Calculated properties

crystal	symmetry	system	functional	remark	result
uncovered (110) surface of SnO2 with the rutile structure	-	ordered monolayer of the carboxylic acid C7H6O2 (R-COOH → RCOO* + H*, R = phenyl, H* on a surface anion), 4.66 molecules per nm², 2 per cell	rev-vdW-DF2	this kind of calculation missed its lab check; sensitive to the slab's thickness; such changes were mostly too negative	surface-dipole contribution to the work function change on coating (vacuum-level step, no band bending) -1.94 eV
Si3H8* → SiH3SiHSiH3* + H* on the Si-terminated TaSi2(10-12) surface with 7.9 CH3/nm² preadsorbed	-	1.53 nm² cell	r2SCAN+rVV10//rev-vdW-DF2	the same calculation in rev-vdW-DF2 missed its lab check on clean surfaces' barriers; the surface itself rearranges; the layer rearranges into a higher form than its reference, and a lower one may exist; an adsorbed state may be short-lived; the layer has a lower arrangement that the search missed; the saddle has no imaginary mode on a rigid slab; counts from the reactant's rearranged layer; the top may be too high, as its layer is in a higher form than the reactant's; the saddle is mainly another motion than the bond's breaking; further bonds break past the saddle	transition-state energy relative to the separately adsorbed products 2.22 eV
amorphous Ga-Zn oxide (Ga:Zn = 1:5)	-	O atom (bonded to 1 Ga and 3 Zn; 3.74 Å from the defect) at interstitial H (charge -1; as a hydroxyl; nearest metals Zn at 2.4 Å, Zn at 2.5 Å, Zn at 2.5 Å, Zn at 2.6 Å and Ga at 2.8 Å)	r2SCAN	not checked against measurements; a learned potential made the glass; metals trap two of the electrons, and in HSE06 such forms are almost never as stable as charge +1; includes a lasting rearrangement of the glass; without the cell's charged background, about 0.2 eV higher per unit of positive charge; with the core hole its sign may differ	initial-state chemical shift of the O 1s binding energy from its mean in the defect-free film 0.35 eV; O 1s binding energy shift in the initial-state approximation, relative to the same atom without the defect 0.01 eV
Os	P63/mmc	Nb migration by the vacancy mechanism, on Os's site, paired with a vacancy of Os	r2SCAN	-	q_Bader(Nb) at the transition state 1.42 e; m_Nb at the TS 0 μB; relaxation volume at the saddle point 2.5 Å^3; nearest niobium-osmium distance at the transition state 2.67 Å
Si on Ga's site with added H near the interface of Si3N4 on the polar faces of GaN	-	5.9 Å into the GaN from interface 1, the Ga face, (0001), of GaN against Si3N4	TASK	one site in one model; shallow levels aren't counted; the passivant doesn't stay bonded at the defect	energetically favoured charge state with E_F at the top of the GaN valence band 2 e; stable charge state at the CBM of GaN 0.00 e
β-phase Si3N4(0001), clean and reconstructed	-	one impact of a neutral 25 eV Ar atom, incident along the normal, aimed at a point 0.1 Å from the highest Si atom, on a line that passes 0.10 Å from Si 0.6 Å below the top and 1.66 Å from N at the top, slab at 0 K	r2SCAN molecular dynamics	one trajectory, not a mean	largest depth attained by Ar along the inward normal from the uppermost host atom (negative above it) -0.59 Å; shortest distance reached between the projectile and any nitrogen atom 2.04 Å; shortest distance reached between the projectile and any silicon atom 1.49 Å; maximum Si recoil energy in the slab 8.73 eV; maximum N recoil energy in the slab 4.35 eV
hydroxylated α-Al2O3(0001) with a bridging OH density of 15.3 nm⁻²	-	band of the O-H stretch of hydrogen-bonded OH bonded to two Al and Zn (the lower in wavenumber of 2 such; one mode per cell) at the reacting site after the step O-SiMe3* + ZnEt2 → O-ZnEt* + SiMe3Et (earlier: SiMe3(NMe2) binds at O-H and loses NMe2 as HNMe2), 1.4 nm² cell	rev-vdW-DF2	the product may have lower forms	mean bond length ⟨r⟩ of the stretching bonds 0.989 Å
pristine Ge(100) in the p(2×2) asymmetric-dimer structure	-	band of the rock of CH2 bonded to C and N (mixed with the rock of CH3 bonded to C; the lower in wavenumber of 2 such; 4 modes per cell) at the reacting site after the step Hf(NEtMe)4 → Hf(NEtMe)3* + NEtMe*, 1.3 nm² cell	r2SCAN+rVV10	the product may have lower forms	ω_harm (lowest mode of the band) 782 cm^-1; maximum harmonic wavenumber among the band's modes 803 cm^-1
conversion of adsorbed Ti(N(CH3)2)2(NH3)Cl2 into adsorbed Ti(N(CH3)2)2(NH3)Cl plus adsorbed Cl on the (100) surface of TiN terminated by both N and Ti	-	-	harmonic transition-state theory on RPBE//rev-vdW-DF2	-	lg(k_fwd/s⁻¹) at 200 °C 3.2; lg(k_fwd/s⁻¹) at 300 °C 4.8; lg(k_fwd/s⁻¹) at 400 °C 5.9
S diffusion along the coincidence interface of Rh(111) with bcc Ta(110)	-	matched at 6:5 surface cells, rotated by 19.5°, Ta strained by -0.4% and -2.4%	RPBE	the same calculation in r2SCAN missed its lab check; an idealized interface; may depend on the cell's width; metastable, as the host can rebuild around the defect	energy difference between the substitutional S–vacancy pair on Rh sites and the most stable state of S there 0.77 eV
interstitial O near the interface of amorphous HfO2 on amorphous InGaZnO4	-	5.5 Å into the amorphous HfO2 from interface 2, bonded to 2 Hf + 1 O at charge +2, bonded to 3 Hf at charge -2, Fermi level at the VBM of amorphous InGaZnO4, against O2 molecules	HSE06	one site in one model; the defect moves or rebonds away from this site; not checked against measurements	formation energy for a defect charge of +2 -1.92 eV; formation energy for a defect charge of 0 0.77 eV
monoclinic hafnia	-	N-Nb pair (N_i–Nb_Hf), charge -1, spin 1/2, about C1 symmetry, nucleus: Nb with 7 O at 2.00 to 2.33 Å and 1 N at 2.10 Å, part of the defect and with the most spin	HSE06	not checked against measurements; this charge is never the stable one	⁹³Nb quadrupolar coupling constant (C_Q) 69.0 MHz; EFG asymmetry parameter η 0.89